Simulation summary

Formula & Space group & Case & Method & Result \\
\hline
tetragonal Zn$_{5}$Fe$_{4}$ & I4/mmm & - & r2SCAN+DMFT at 600 K with a fixed double counting & resistivity's change with a tenth of the assumed scattering rate 5 %; paramagnet's power factor at 600 K by DMFT 0.3 μW/(cm K²); paramagnet's electronic thermal conductivity at 600 K by DMFT 9.4 W/(m K) \\
trigonal Al$_{4}$Fe$_{3}$Mn$_{2}$ & P$\bar{3}$m1 & - & r2SCAN+DMFT at 600 K with a fixed double counting & resistivity's change with a tenth of the assumed scattering rate 5 %; paramagnet's power factor at 600 K by DMFT 0.0 μW/(cm K²); electrons' thermal conductivity at 600 K by DMFT 9.27 W/(m K) \\
monoclinic In$_{2}$Fe$_{8}$Si & C2/m & - & r2SCAN+DMFT at 600 K with a fixed double counting & resistivity's change with a tenth of the assumed scattering rate 3 %; paramagnet's electronic thermal conductivity at 600 K by DMFT 9.9 W/(m K) \\
tetragonal Co$_{4}$Fe$_{5}$ & I4/mmm & u: 6.2, double counting: fixed, bands: r2scan, kelvin: 600 & r2SCAN+DMFT at 600 K with U = 6.2 eV and a fixed double counting & resistivity's change with a tenth of the assumed scattering rate 8 %; paramagnet's power factor at 600 K by DMFT 0.4 μW/(cm K²); paramagnet's electronic thermal conductivity at 600 K by DMFT 18.6 W/(m K) \\
GaCrCo$_{2}$ Heusler alloy & - & j: 0.88, double counting: fixed, bands: r2scan, kelvin: 600 & r2SCAN+DMFT at 600 K with J = 0.88 eV and a fixed double counting & resistivity's change with a tenth of the assumed scattering rate 3 %; paramagnet's power factor at 600 K by DMFT 1.9 μW/(cm K²); paramagnet's electronic thermal conductivity at 600 K by DMFT 7.2 W/(m K) \\
tetragonal Ni$_{9}$Mn$_{2}$Nb & P4/mmm & - & r2SCAN+DMFT at 600 K with a fixed double counting & resistivity's change with a tenth of the assumed scattering rate 16 %; paramagnet's power factor at 600 K by DMFT 2.8 μW/(cm K²); paramagnet's electronic thermal conductivity at 600 K by DMFT 12.0 W/(m K) \\
rhombohedral CoFe$_{6}$Ge & R$\bar{3}$m & - & r2SCAN+DMFT at 600 K with a fixed double counting & resistivity's change with a tenth of the assumed scattering rate 4 %; paramagnet's power factor at 600 K by DMFT 0.0 μW/(cm K²); paramagnet's electronic thermal conductivity at 600 K by DMFT 12.7 W/(m K) \\
monoclinic AlGa$_{2}$Fe$_{6}$ & C2/m & - & r2SCAN+DMFT at 600 K with a fixed double counting & resistivity's change with a tenth of the assumed scattering rate 3 %; electrons' thermal conductivity at 600 K by DMFT 10.1 W/(m K) \\
trigonal GaFe$_{3}$Si$_{2}$ & P$\bar{3}$m1 & double counting: fixed, bands: r2scan, kelvin: 600 & r2SCAN+DMFT at 600 K with a fixed double counting & resistivity's change with a tenth of the assumed scattering rate 87 % \\
tetragonal IrFe$_{3}$ & P4/mmm & - & r2SCAN+DMFT at 600 K with a fixed double counting & resistivity's change with a tenth of the assumed scattering rate 11 %; paramagnet's power factor at 600 K by DMFT 0.1 μW/(cm K²); paramagnet's electronic thermal conductivity at 600 K by DMFT 20.2 W/(m K) \\
Fe5Pt4 & I4/mmm & j: 0.95, double counting: fixed, bands: r2scan, kelvin: 600 & r2SCAN+DMFT at 600 K with J = 0.95 eV and a fixed double counting & resistivity's change with a tenth of the assumed scattering rate 4 %; paramagnet's power factor at 600 K by DMFT 0.3 μW/(cm K²); paramagnet's electronic thermal conductivity at 600 K by DMFT 16.0 W/(m K) \\
FeB-type MnB & Pnma & - & r2SCAN+DMFT at 600 K with a fixed double counting & resistivity's change with a tenth of the assumed scattering rate 14 %; paramagnet's electronic thermal conductivity at 600 K by DMFT 14.6 W/(m K) \\
monoclinic Ru$_{2}$Bi$_{5}$O$_{12}$ & C2/m & j: 0.9, double counting: following, bands: r2scan, kelvin: 600 & r2SCAN+DMFT at 600 K with J = 0.9 eV & resistivity's change with a tenth of the assumed scattering rate 10 %; paramagnet's electronic thermal conductivity at 600 K by DMFT 0.3 W/(m K) \\
rhombohedral Al$_{4}$Co$_{5}$Fe & R$\bar{3}$m & u: 7.5, double counting: fixed, bands: r2scan, kelvin: 600 & r2SCAN+DMFT at 600 K with U = 7.5 eV and a fixed double counting & resistivity's change with a tenth of the assumed scattering rate 25 %; paramagnet's power factor at 600 K by DMFT 3.8 μW/(cm K²); paramagnet's electronic thermal conductivity at 600 K by DMFT 7.7 W/(m K) \\
TiNiSi-type NiMnSi & - & - & r2SCAN+DMFT at 600 K with a fixed double counting & resistivity's change with a tenth of the assumed scattering rate 1 %; paramagnet's power factor at 600 K by DMFT 0.0 μW/(cm K²); electrons' thermal conductivity at 600 K by DMFT 7.25 W/(m K) \\
HfCoGe & Pnma & - & r2SCAN+DMFT at 600 K with a fixed double counting & resistivity's change with a tenth of the assumed scattering rate 73 % \\
orthorhombic ZnCoMg & Imma & j: 1.5, double counting: fixed, bands: r2scan, kelvin: 600 & r2SCAN+DMFT at 600 K with J = 1.5 eV and a fixed double counting & resistivity's change with a tenth of the assumed scattering rate 43 %; paramagnet's electronic thermal conductivity at 600 K by DMFT 20.5 W/(m K) \\
LaCo3Ga2 & P6/mmm & - & r2SCAN+DMFT at 600 K with a fixed double counting & resistivity's change with a tenth of the assumed scattering rate 63 % \\
bcc Co & - & double counting: fixed, bands: r2scan, kelvin: 600 & r2SCAN+DMFT at 600 K with a fixed double counting & resistivity's change with a tenth of the assumed scattering rate 29 %; paramagnet's power factor at 600 K by DMFT 0.1 μW/(cm K²); paramagnet's electronic thermal conductivity at 600 K by DMFT 37.2 W/(m K) \\
rhombohedral Al$_{2}$CoFe$_{4}$ & R$\bar{3}$m & - & r2SCAN+DMFT at 600 K with a fixed double counting & resistivity's change with a tenth of the assumed scattering rate 5 %; paramagnet's power factor at 600 K by DMFT 0.6 μW/(cm K²); paramagnet's electronic thermal conductivity at 600 K by DMFT 8.5 W/(m K) \\
cubic Ni$_{2}$CuO$_{4}$ & Fd$\bar{3}$m & double counting: fixed, bands: r2scan, kelvin: 300 & r2SCAN+DMFT at 300 K with a fixed double counting & resistivity's change with a tenth of the assumed scattering rate 37 %; paramagnet's electronic thermal conductivity at 300 K by DMFT 5.9 W/(m K) \\
cubic Co$_{8}$N & Fm$\bar{3}$m & - & r2SCAN+DMFT at 600 K with a fixed double counting & resistivity's change with a tenth of the assumed scattering rate 33 %; paramagnet's electronic thermal conductivity at 600 K by DMFT 25.8 W/(m K) \\
CoNi6Al & P4/mmm & - & r2SCAN+DMFT at 600 K with a fixed double counting & resistivity's change with a tenth of the assumed scattering rate 34 %; paramagnet's electronic thermal conductivity at 600 K by DMFT 30.8 W/(m K) \\
HfCoSi & Pnma & - & r2SCAN+DMFT at 600 K with a fixed double counting & resistivity's change with a tenth of the assumed scattering rate 82 % \\
orthorhombic FeZrSi & Pnma & - & r2SCAN+DMFT at 600 K with a fixed double counting & resistivity's change with a tenth of the assumed scattering rate 19 %; paramagnet's power factor at 600 K by DMFT 0.1 μW/(cm K²); paramagnet's electronic thermal conductivity at 600 K by DMFT 9.4 W/(m K) \\
monoclinic Ga$_{3}$Co$_{7}$ & C2/m & - & r2SCAN+DMFT at 600 K with a fixed double counting & resistivity's change with a tenth of the assumed scattering rate 11 %; paramagnet's electronic thermal conductivity at 600 K by DMFT 10.1 W/(m K) \\
tetragonal GaCo$_{4}$Fe$_{7}$ & P4/mmm & double counting: fixed, bands: r2scan, kelvin: 600 & r2SCAN+DMFT at 600 K with a fixed double counting & resistivity's change with a tenth of the assumed scattering rate 5 %; paramagnet's power factor at 600 K by DMFT 0.3 μW/(cm K²); paramagnet's electronic thermal conductivity at 600 K by DMFT 13.5 W/(m K) \\
cubic Co$_{3}$Fe$_{5}$ & Im$\bar{3}$m & - & r2SCAN+DMFT at 600 K with a fixed double counting & resistivity's change with a tenth of the assumed scattering rate 10 %; paramagnet's power factor at 600 K by DMFT 0.0 μW/(cm K²); paramagnet's electronic thermal conductivity at 600 K by DMFT 19.4 W/(m K) \\